Relaxed structures from a DFT study of Cu on Zn's site at the perfect screw dislocation in ZnS (F-43m)

They can include metastable forms and reference structures, such as a clean host or a free molecule. Learned potentials proposed many of the starting structures, and made any amorphous part.

The defect in the dipole's cell (CuS288Zn287, net moment 1 μB), relaxed in r2SCAN:
576
Lattice="20.1315 -18.6379 1.9058 19.5898 18.6379 -1.9058 0 0 15.2456" pbc="T T T"
Zn 24.977 6.628 -0.658
Zn 13.945 9.662 -0.681
Zn 27.184 9.738 -0.75
S 24.98 8.961 -0.605
S 13.945 11.989 -0.63
S 22.778 5.844 -0.541
Zn 18.359 6.574 -0.529
S 18.361 8.907 -0.536
Zn 20.556 9.702 -0.511
S 20.548 12.034 -0.393
Zn 16.136 12.772 -0.433
Zn 22.742 12.83 -0.431
S 16.102 15.096 -0.182
S 22.696 15.16 -0.203
Zn 18.281 15.903 -0.129
S 1.88 -0.385 0.166
Zn 4.059 0.425 0.217
S 34.993 -0.453 0.339
Zn 37.178 0.354 0.25
Zn 11.92 -2.743 0.4
S 8.469 -0.35 0.411
S 4.03 2.749 0.445
S 29.688 -3.444 0.539
Zn 32.726 3.448 0.638
Zn 6.22 3.537 0.619
Zn 30.503 0.347 0.743
S 6.223 5.865 0.668
Zn 29.658 -5.757 0.8
S 30.519 2.678 0.838
S 32.711 5.785 0.784
Zn 8.431 6.613 0.888
Zn 28.294 6.606 1.016
Zn 10.632 9.715 0.957
Zn 9.794 -5.765 1.127
S 10.654 2.683 1.067
S 12.848 5.787 1.125
S 28.289 8.942 1.128
Zn 10.635 0.355 1.16
S 26.09 5.844 1.227
S 15.053 8.887 1.238
S 7.591 -6.562 1.308
Zn 12.863 3.449 1.27
Zn 26.092 3.51 1.264
Zn 15.053 6.555 1.282
Zn 23.867 9.731 1.318
S 9.808 -3.432 1.362
S 17.284 2.683 1.444
S 19.471 5.813 1.383
Zn 21.667 6.607 1.368
S 21.669 8.94 1.387
Zn 17.251 9.672 1.368
Zn 31.764 -2.766 1.521
S 28.335 -0.363 1.478
S 23.896 2.74 1.451
Zn 19.477 3.481 1.489
S 17.245 12.002 1.469
S 23.86 12.064 1.453
Zn 19.435 12.8 1.526
Zn 5.291 -2.667 1.636
S 15.128 -0.455 1.57
S 21.742 -0.387 1.734
Zn 17.314 0.353 1.656
Zn 23.926 0.414 1.674
Zn 21.577 15.934 1.734
S 19.393 15.127 1.755
S 19.664 -3.51 2.059
Zn 15.256 -2.761 2.075
Zn 21.85 -2.706 2.075
S 5.168 -0.36 2.106
S 38.304 -0.417 2.125
Zn 0.767 0.39 2.095
S 26.283 -3.455 2.219
Zn 19.75 -15.156 2.321
S 17.516 -6.636 2.348
Zn 19.706 -5.837 2.288
S 13.084 -3.556 2.312
Zn 28.453 -2.637 2.269
Zn 33.842 0.311 2.293
Zn 7.338 0.449 2.319
S 17.558 -15.954 2.367
S 19.743 -12.824 2.428
Zn 21.938 -12.028 2.442
S 21.94 -9.695 2.425
Zn 17.523 -8.966 2.447
S 24.131 -6.571 2.36
Zn 15.326 -12.083 2.532
Zn 24.137 -8.903 2.493
Zn 26.335 -5.79 2.472
S 31.667 -0.522 2.503
S 33.831 2.653 2.51
S 7.334 2.767 2.537
S 15.325 -9.751 2.578
Zn 13.105 -5.872 2.553
S 28.559 -9.69 2.685
S 30.766 -6.591 2.746
Zn 31.606 6.582 2.717
Zn 29.403 3.479 2.786
S 9.539 5.818 2.824
Zn 10.902 -8.921 2.862
Zn 9.537 3.483 2.928
S 29.402 5.815 2.893
S 11.738 8.917 2.895
S 10.902 -6.585 2.986
Zn 11.744 6.582 3.005
Zn 24.98 6.625 3.147
Zn 13.945 9.66 3.132
Zn 27.185 9.738 3.06
Zn 32.966 -5.874 3.173
Zn 6.472 -5.789 3.245
S 11.805 -0.518 3.217
S 13.968 2.657 3.209
S 27.199 2.76 3.168
S 16.161 5.783 3.205
S 24.981 8.959 3.203
S 13.945 11.987 3.186
Zn 16.166 3.448 3.329
S 22.78 5.843 3.268
Zn 18.359 6.574 3.283
S 18.36 8.907 3.276
Zn 20.556 9.702 3.3
S 32.948 -3.559 3.416
Zn 8.59 -2.621 3.423
Zn 13.982 0.314 3.427
Zn 27.201 0.441 3.379
S 20.593 2.716 3.405
Zn 22.785 3.511 3.353
S 20.547 12.034 3.419
Zn 16.136 12.772 3.38
Zn 22.741 12.83 3.381
S 6.421 -3.451 3.494
Zn 35.118 -2.762 3.647
S 18.441 -0.417 3.592
S 25.03 -0.362 3.602
Zn 20.627 0.388 3.617
S 16.099 15.095 3.63
S 22.695 15.16 3.61
Zn 18.279 15.902 3.683
Zn 18.55 -2.735 3.942
S 16.37 -3.542 3.999
S 22.969 -3.477 4.013
S 1.881 -0.385 3.978
Zn 4.06 0.425 4.029
Zn 25.155 -2.667 4.075
S 34.992 -0.457 4.148
Zn 37.177 0.353 4.06
S 20.863 -15.921 4.214
S 20.82 -6.603 4.207
Zn 16.407 -5.865 4.249
Zn 23.013 -5.806 4.243
Zn 11.921 -2.742 4.211
S 8.469 -0.35 4.223
Zn 16.439 -15.191 4.295
Zn 23.053 -15.12 4.26
Zn 18.631 -12.063 4.341
Zn 20.828 -8.934 4.324
S 4.031 2.75 4.256
S 16.434 -12.857 4.421
S 23.049 -12.79 4.35
S 18.633 -9.731 4.35
S 25.249 -9.669 4.416
S 14.217 -6.65 4.448
S 27.452 -6.56 4.414
S 29.672 -3.436 4.362
Zn 32.726 3.448 4.447
Zn 6.22 3.538 4.431
Zn 25.246 -12.001 4.465
Zn 14.217 -8.977 4.497
Zn 30.502 0.351 4.544
S 6.223 5.867 4.48
Zn 27.454 -8.896 4.563
Zn 29.655 -5.766 4.601
S 30.518 2.68 4.648
S 32.712 5.785 4.595
S 12.009 -9.721 4.738
Zn 8.431 6.615 4.7
Zn 28.294 6.612 4.828
Zn 10.63 9.721 4.768
Zn 9.794 -5.764 4.938
S 10.654 2.684 4.879
S 12.847 5.79 4.941
S 28.29 8.947 4.94
Zn 10.635 0.356 4.971
S 26.086 5.862 5.043
S 7.592 -6.562 5.118
Zn 12.863 3.452 5.083
Zn 26.083 3.534 5.084
Zn 15.053 6.556 5.095
S 15.052 8.888 5.053
Zn 23.869 9.729 5.127
S 9.808 -3.431 5.173
S 19.473 5.812 5.194
Zn 21.67 6.606 5.177
S 21.671 8.939 5.197
Zn 17.25 9.672 5.181
Zn 31.78 -2.746 5.323
S 28.332 -0.351 5.29
S 17.285 2.683 5.255
S 23.892 2.747 5.265
Zn 19.479 3.48 5.299
S 17.242 12.002 5.284
S 23.862 12.063 5.263
Zn 19.433 12.8 5.339
Zn 5.29 -2.666 5.449
S 15.129 -0.455 5.381
S 21.739 -0.385 5.546
Zn 17.316 0.352 5.467
Zn 23.919 0.423 5.49
Zn 21.573 15.933 5.546
S 19.387 15.127 5.569
S 19.663 -3.51 5.87
Zn 15.257 -2.761 5.886
Zn 21.847 -2.704 5.888
S 5.168 -0.359 5.918
S 38.303 -0.417 5.935
Zn 0.766 0.39 5.906
S 26.281 -3.448 6.034
Zn 19.749 -15.156 6.132
Zn 19.707 -5.837 6.1
S 13.084 -3.555 6.123
Zn 28.447 -2.617 6.1
Zn 33.845 0.313 6.101
Zn 7.338 0.451 6.131
S 17.557 -15.955 6.178
S 19.743 -12.825 6.24
S 21.94 -9.695 6.237
S 17.517 -6.636 6.159
S 24.131 -6.569 6.172
Zn 15.326 -12.083 6.343
Zn 21.938 -12.027 6.253
Zn 17.523 -8.966 6.258
Zn 24.137 -8.902 6.305
Zn 26.332 -5.785 6.285
S 31.668 -0.518 6.307
S 33.832 2.654 6.32
S 7.335 2.769 6.348
S 15.326 -9.751 6.39
Zn 13.106 -5.871 6.365
S 28.559 -9.688 6.497
Zn 31.607 6.583 6.527
S 30.761 -6.582 6.558
Zn 29.401 3.482 6.596
S 9.539 5.823 6.637
Zn 10.903 -8.918 6.674
Zn 9.538 3.486 6.74
S 29.402 5.818 6.704
S 11.731 8.932 6.713
S 10.903 -6.583 6.798
Zn 11.742 6.593 6.819
Zn 13.943 9.663 6.945
Zn 27.185 9.74 6.873
Zn 32.964 -5.87 6.984
S 11.806 -0.517 7.028
S 13.969 2.656 7.02
S 27.196 2.769 6.981
S 16.163 5.782 7.016
Zn 24.977 6.632 6.965
S 24.981 8.965 7.018
S 13.937 11.992 7.001
Zn 6.473 -5.789 7.056
Zn 16.168 3.447 7.14
S 22.78 5.846 7.082
Zn 18.361 6.573 7.093
S 18.362 8.906 7.086
Zn 20.559 9.701 7.11
S 32.943 -3.554 7.226
Zn 8.591 -2.621 7.234
Zn 13.982 0.313 7.238
Zn 27.195 0.451 7.186
S 20.592 2.717 7.218
Zn 22.783 3.515 7.169
S 20.549 12.033 7.229
Zn 16.13 12.773 7.193
Zn 22.743 12.829 7.191
S 6.422 -3.451 7.305
S 18.441 -0.417 7.404
S 25.027 -0.358 7.414
Zn 20.626 0.389 7.431
S 16.086 15.096 7.447
S 22.696 15.159 7.42
Zn 35.116 -2.761 7.458
Zn 18.27 15.901 7.497
S 16.37 -3.542 7.81
S 22.966 -3.476 7.824
Zn 18.55 -2.735 7.754
S 1.879 -0.385 7.79
Zn 4.059 0.425 7.841
Zn 25.149 -2.663 7.891
Zn 37.178 0.353 7.871
S 20.863 -15.921 8.025
S 20.82 -6.602 8.019
Zn 11.921 -2.741 8.023
S 34.992 -0.455 7.958
S 8.469 -0.349 8.034
Zn 16.439 -15.191 8.106
Zn 23.052 -15.12 8.071
Zn 20.828 -8.934 8.136
Zn 16.408 -5.865 8.061
Zn 23.013 -5.805 8.056
S 4.031 2.75 8.068
S 16.435 -12.856 8.232
S 23.049 -12.789 8.161
Zn 18.631 -12.063 8.152
S 18.633 -9.73 8.162
S 25.249 -9.668 8.228
S 27.449 -6.556 8.225
S 29.669 -3.428 8.181
Zn 6.22 3.54 8.242
Zn 25.246 -12 8.277
Zn 14.218 -8.977 8.309
S 14.217 -6.65 8.259
Zn 32.727 3.449 8.257
S 6.225 5.869 8.291
Zn 27.452 -8.893 8.374
Zn 29.649 -5.759 8.412
Zn 30.501 0.356 8.351
S 32.712 5.786 8.406
S 12.01 -9.72 8.549
S 30.518 2.684 8.456
Zn 8.432 6.62 8.512
Zn 28.294 6.611 8.639
Zn 10.622 9.744 8.588
Zn 9.794 -5.763 8.749
S 10.655 2.685 8.69
S 12.849 5.789 8.748
Zn 10.635 0.356 8.782
S 28.29 8.947 8.752
S 7.592 -6.56 8.93
Zn 12.864 3.451 8.893
Zn 26.082 3.532 8.9
S 26.086 5.861 8.858
Zn 15.055 6.556 8.905
S 15.055 8.888 8.861
Zn 23.869 9.731 8.941
S 9.808 -3.43 8.985
S 19.473 5.812 9.006
Zn 21.669 6.608 8.991
S 21.67 8.94 9.009
Zn 17.253 9.671 8.99
Zn 31.78 -2.739 9.134
S 28.331 -0.343 9.09
S 17.285 2.683 9.067
S 23.892 2.747 9.079
Zn 19.478 3.48 9.112
S 17.245 12.002 9.091
S 23.862 12.065 9.075
Zn 19.436 12.799 9.148
S 15.129 -0.456 9.193
Zn 5.291 -2.667 9.259
Zn 17.315 0.352 9.279
Zn 23.921 0.422 9.307
S 21.739 -0.385 9.359
S 19.391 15.126 9.376
Zn 21.575 15.933 9.355
S 19.663 -3.51 9.682
Zn 15.257 -2.761 9.697
Zn 21.849 -2.703 9.703
S 5.168 -0.36 9.729
S 38.3 -0.418 9.747
Zn 0.764 0.389 9.718
S 26.275 -3.445 9.848
Zn 19.75 -15.156 9.943
Zn 19.707 -5.836 9.912
S 13.084 -3.556 9.934
Zn 28.432 -2.6 9.907
Zn 33.849 0.317 9.911
Zn 7.338 0.45 9.942
S 17.557 -15.955 9.99
S 21.94 -9.694 10.049
S 17.517 -6.636 9.97
S 24.131 -6.568 9.984
S 19.744 -12.824 10.051
Zn 21.939 -12.027 10.065
Zn 17.524 -8.966 10.07
Zn 24.137 -8.9 10.117
Zn 26.331 -5.781 10.098
S 31.671 -0.511 10.112
S 33.833 2.657 10.131
Zn 15.326 -12.083 10.154
S 15.326 -9.751 10.201
Zn 13.106 -5.871 10.176
S 7.334 2.769 10.159
S 28.557 -9.68 10.31
Zn 31.606 6.582 10.339
S 30.743 -6.547 10.387
Zn 29.403 3.479 10.407
S 9.54 5.822 10.446
Zn 10.903 -8.919 10.485
S 29.402 5.815 10.515
S 11.736 8.926 10.513
S 10.902 -6.583 10.609
Zn 9.538 3.485 10.551
Zn 11.744 6.588 10.625
Zn 27.185 9.739 10.685
Zn 32.96 -5.865 10.802
S 11.806 -0.518 10.839
S 13.969 2.655 10.831
S 27.199 2.759 10.794
S 16.163 5.782 10.827
Zn 24.977 6.63 10.779
S 24.98 8.963 10.831
Zn 13.946 9.663 10.754
S 13.946 11.99 10.806
Zn 6.473 -5.788 10.868
S 22.779 5.846 10.894
Zn 18.36 6.574 10.905
S 18.362 8.907 10.898
Zn 20.558 9.702 10.923
Zn 8.591 -2.621 11.045
Zn 13.982 0.313 11.049
Zn 27.198 0.439 10.997
S 20.591 2.717 11.03
Zn 16.167 3.447 10.951
Zn 22.782 3.515 10.981
S 20.549 12.034 11.04
Zn 16.137 12.773 11.002
Zn 22.743 12.83 11.003
S 32.914 -3.55 11.053
S 6.422 -3.451 11.116
S 18.44 -0.417 11.216
S 25.03 -0.367 11.226
Zn 20.625 0.388 11.243
S 16.097 15.097 11.249
S 22.696 15.16 11.231
Zn 35.098 -2.76 11.277
Zn 18.278 15.903 11.303
S 16.37 -3.542 11.622
S 22.969 -3.476 11.636
Zn 18.55 -2.736 11.566
S 1.879 -0.386 11.601
Zn 25.163 -2.678 11.732
Zn 4.059 0.425 11.652
Zn 37.175 0.352 11.683
S 20.863 -15.921 11.836
S 20.819 -6.603 11.83
Zn 11.921 -2.742 11.834
S 34.987 -0.454 11.771
S 8.469 -0.35 11.845
Zn 16.441 -15.189 11.917
Zn 23.052 -15.12 11.883
Zn 20.828 -8.933 11.947
Zn 16.407 -5.866 11.872
Zn 23.013 -5.803 11.87
S 4.03 2.749 11.879
S 16.435 -12.856 12.043
S 23.05 -12.789 11.973
Zn 18.632 -12.063 11.964
S 18.633 -9.73 11.973
S 25.251 -9.666 12.04
S 27.446 -6.546 12.042
S 29.642 -3.357 12.03
Zn 25.247 -11.998 12.089
Zn 14.217 -8.978 12.12
S 14.217 -6.65 12.07
Zn 32.728 3.448 12.069
Zn 6.22 3.539 12.054
S 6.224 5.867 12.102
Zn 27.453 -8.885 12.19
Zn 30.514 0.349 12.154
S 32.711 5.785 12.217
Zn 29.628 -5.719 12.252
S 30.52 2.677 12.267
Zn 8.431 6.617 12.323
S 12.009 -9.721 12.36
Zn 10.629 9.728 12.388
S 10.654 2.684 12.501
Zn 28.294 6.607 12.451
Zn 9.794 -5.764 12.561
Zn 10.635 0.356 12.594
S 12.849 5.788 12.557
S 28.289 8.943 12.563
S 7.592 -6.561 12.742
Zn 12.864 3.45 12.704
Zn 26.085 3.524 12.712
S 26.088 5.853 12.67
Zn 15.054 6.556 12.716
S 15.054 8.888 12.672
S 9.808 -3.431 12.796
S 19.471 5.813 12.818
Zn 21.667 6.608 12.803
S 21.669 8.941 12.821
Zn 17.252 9.672 12.801
Zn 23.867 9.731 12.753
S 28.359 -0.402 12.871
S 17.284 2.683 12.879
S 23.892 2.745 12.89
Zn 19.477 3.481 12.923
S 17.246 12.002 12.903
S 23.861 12.065 12.887
Zn 31.772 -2.715 12.987
S 15.128 -0.456 13.004
Zn 19.436 12.8 12.96
Zn 5.291 -2.667 13.07
Zn 17.314 0.352 13.091
Zn 23.922 0.42 13.111
S 21.74 -0.386 13.17
S 19.392 15.127 13.187
Zn 21.576 15.933 13.167
S 19.663 -3.51 13.494
Zn 15.256 -2.762 13.509
Zn 21.848 -2.706 13.511
S 5.167 -0.36 13.54
Zn 0.765 0.389 13.529
S 26.32 -3.441 13.649
S 38.301 -0.417 13.558
Zn 19.706 -5.837 13.722
S 13.084 -3.556 13.746
Cu 28.462 -2.575 13.747
Zn 33.852 0.321 13.729
S 17.556 -15.956 13.801
Zn 19.749 -15.157 13.755
S 17.516 -6.636 13.782
S 24.13 -6.571 13.795
Zn 7.338 0.449 13.753
S 19.743 -12.825 13.862
Zn 21.938 -12.028 13.876
S 21.94 -9.696 13.86
Zn 17.523 -8.966 13.881
Zn 24.137 -8.901 13.929
Zn 26.325 -5.76 13.917
S 31.673 -0.496 13.936
S 33.834 2.661 13.944
Zn 15.326 -12.083 13.966
S 15.325 -9.751 14.012
Zn 13.105 -5.872 13.987
S 7.334 2.768 13.971
S 28.559 -9.685 14.119
S 30.76 -6.574 14.175
Zn 29.404 3.47 14.219
Zn 31.605 6.578 14.151
Zn 10.902 -8.92 14.296
S 9.539 5.819 14.257
S 29.4 5.806 14.327
S 11.737 8.92 14.323
S 10.902 -6.585 14.421
Zn 9.537 3.483 14.362
Zn 11.744 6.584 14.436
Zn 32.964 -5.866 14.605
S 13.968 2.655 14.642
S 27.208 2.718 14.59
S 16.161 5.782 14.638
Zn 6.472 -5.789 14.68
S 11.805 -0.519 14.651
Zn 27.215 0.386 14.797
S 20.591 2.716 14.841
Zn 16.166 3.447 14.763
Zn 22.782 3.513 14.792
S 32.954 -3.553 14.853
S 6.421 -3.451 14.928
Zn 8.591 -2.621 14.857
Zn 13.982 0.313 14.86
S 18.44 -0.417 15.027
S 25.032 -0.375 15.029
Zn 35.123 -2.758 15.083
Zn 20.626 0.388 15.053
S 16.37 -3.542 15.434
S 22.969 -3.48 15.445
Zn 18.55 -2.736 15.377
Zn 25.164 -2.688 15.493
S 20.862 -15.921 15.648
S 20.818 -6.604 15.642
Zn 16.442 -15.188 15.729
Zn 23.052 -15.12 15.694
Zn 16.407 -5.866 15.684
Zn 23.011 -5.808 15.677
S 23.049 -12.79 15.784
Zn 18.632 -12.063 15.775
S 18.632 -9.73 15.784
Zn 20.828 -8.935 15.758
S 27.455 -6.557 15.846
S 16.435 -12.854 15.855
Zn 25.246 -12.001 15.9
S 25.25 -9.669 15.851
Zn 14.216 -8.979 15.932
S 14.216 -6.651 15.882
Zn 27.454 -8.891 15.997
S 12.008 -9.724 16.172
